Calculated properties

CrAsSe (001) (P2_13), 6.0 Å film | GGA-PBEsol | largest spin moment on one atom 2.727 μB
Ca2CoCuO4 (Cmmm) | r²SCAN (remark: doubtful) | largest spin moment on one atom 2.415 μB | density of states within about 0.4 eV of the Fermi level 0.429 states/eV per atom | spin polarisation near the Fermi level -37.39 %